Simulation summary

SrLaO₂I (Cmcm, No. 63) was studied in HSE, where its theoretical minimum direct energy gap equals 4.59 eV.

Within HSE, LiZnP (P6₃mc, No. 186) is found to have a theoretical minimum direct energy gap of 2.04 eV.